near-interface V_O, a-Al2O3 on bixbyite In2O3(001), 3.0 Å into the amorphous Al2O3 from interface 1, at a site bonded to 3 Al by r2SCAN meta-GGA (remark: one site in one model; one charge is only metastable; not converged with the cell's size; a lower structure may be missing; the same calculation in HSE06 missed its lab check) -> transition level above valence band of bixbyite In2O3 (+2/+1) 4.37 eV, transition level above valence band of bixbyite In2O3 (+2/0) 3.25 eV
ZrO2 (orthorhombic, Pca21, polar) with 1.56% of the anions replaced by N and 1.56% by H, stress-free, Zr32O62NH cell, single domain, axis 1 the long one and 3 along the polarization as counted from fluorite by r2SCAN+rVV10 (remark: not checked against measurements) -> elastic constant C11 380 GPa, elastic constant C22 386 GPa, elastic constant C33 380 GPa, elastic constant C23 128 GPa, elastic constant C13 113 GPa, elastic constant C12 147 GPa
hydroxylated m-HfO2(-111) with 2.3 terminal and 2.3 bridging OH groups per nm², band of the bend of OH bonded to Al and Hf (the higher in wavenumber of 2 such; one mode per cell) at the reacting site after the step O-H* + AlEt3 → O-AlEt2* + C2H6, 1.3 nm² cell by r2SCAN+rVV10 (remark: the product may have lower forms) -> share of the named motion in the band 76 %
the reactant complex of the gas-phase abstraction Sc(Me-amd)Cp2 + OH → Sc(CH3NC(CH3)NCH2)Cp2 + H2O, doublet; Me-amd: N,N'-dimethylacetamidinate by r2SCAN-D4//ωB97X-D3(BJ) (remark: not checked against measurements) -> enthalpy at 298 K relative to the separated reactants -142.8 kJ/mol
layered hexagonal (held flat) GaN with Zn on 16.7% of the cation sites and Hf on 16.7% of the cation sites, clamped to the wurtzite phase's (0001) plane at +2% biaxial strain, one quasi-random Ga32Zn8Hf8N48 cell by r2SCAN+rVV10 -> effective coordination number of Ga 3.3, mean bond length of Ga 1.911 Å, effective coordination number of Zn 3.2, mean bond length of Zn 1.974 Å, effective coordination number of Hf 4.2, mean bond length of Hf 2.061 Å
solid Nb(C9H18N)4 (C9H18N has SMILES CC(C)(C)C(=[N-])C(C)(C)C), molecular crystal, space group Pnna, 4 formula units per primitive cell by r2SCAN+rVV10//rev-vdW-DF2 (remark: the same calculation in rev-vdW-DF2 missed its lab check on differences between like compounds) -> static sublimation energy (no vibrations) 179.1 kJ/mol, sublimation enthalpy at 298 K (estimated as the static energy minus 2RT) 174.2 kJ/mol
reaction Al(EtCp)I2* → Al(EtCp)I* + I* on Al-terminated Ni2Al3(10-11) by harmonic transition-state theory on rev-vdW-DF2 (remark: this method missed its lab check on barriers) -> log10 of the backward rate constant in s⁻¹ (300 °C, per site at unit coverages) 9.9, log10 of the reaction probability per collision from the gas (300 °C) 0.0
In_Hf near the a-HfO2/a-InGaZn4O7 interface, 1.1 Å into the amorphous HfO2 from interface 2, at a site bonded to 6 O, Fermi level at the VBM of amorphous InGaZn4O7, against tetragonal In and hcp Hf by r2SCAN meta-GGA (remark: one site in one model; not converged with the cell's size; not checked against measurements) -> formation energy (charge -1) 7.85 eV
Ge4Se3S (P-1), point defect Ta_Ge, an ordered alloy, on the 2i site with 1 S + 2 Se neighbours at a mean 2.53 Å by HSE06 hybrid DFT (remark: spin-orbit coupling matters here, and is left out; less sure for a partly filled d or f shell) -> transition level above valence band (+2/+1) 0.37 eV, transition level below conduction band (+2/+1) 1.10 eV, transition level above valence band (+1/0) 0.73 eV, transition level below conduction band (+1/0) 0.73 eV, transition level above valence band (0/-1) 1.12 eV, transition level below conduction band (0/-1) 0.35 eV
hexagonal GaN, point defect Fe_i, charge +1, 3 unpaired electrons, no free-carrier scattering, 1e20 defects/cm³, averaged over directions by r2SCAN + T-matrix and Boltzmann transport (remark: this method missed its lab check on dopants that give free carriers; the defect's scattering is probably a little low; leaves out scattering by the defect's spin or reorientation) -> lattice thermal conductivity at 200 K 148 W/(m K), lattice thermal conductivity at 400 K 82.0 W/(m K), lattice thermal conductivity at 600 K 60.0 W/(m K)
the aqueous cleavage of the Si-N bond of SiF3-NHSiH3 (a cluster model of silicon nitride) by water, 2 further explicit waters, in pure water, an alternative to the lowest path found, associative path by LC-ωPBE-D3(BJ)/SMD//B3LYP-D4 (remark: this method missed its lab check; rough, as a constrained structure stands in for a saddle; ωB97M-V's Si-N barriers are far below those from measured etch rates) -> Gibbs energy barrier at 25 °C (largest rise from the reactants or any minimum reached first) 40.8 kJ/mol
non-crystalline In–Ga–Zn oxide with [In]:[Ga]:[Zn] = 2:1:1, O atom (neighbours Ga at 1.89 Å (which has 4 O), In at 2.14 Å (5 O), In at 2.15 Å (5 O); 2.33 Å from the defect) at an O vacancy with one H 3.7 Å away (charge -1; as H on metal; the missing O was bonded to 1 In, 1 Ga and 1 Zn; the metals nearest to the vacant site are In at 2.2 Å, In at 2.6 Å, Ga at 3.3 Å, Zn at 3.6 Å and Ga at 3.8 Å) by HSE06 ΔSCF on r2SCAN geometries (remark: not checked against measurements; a learned potential made the glass; it may ionize in a larger cell; metals trap two of the electrons, and in HSE06 such forms are almost never as stable as charge +1; includes a lasting rearrangement of the glass; without the cell's charged background, about 0.2 eV higher per unit of positive charge) -> core-level O 1s binding-energy shift (relative to its element's mean in the defect-free film) 0.28 eV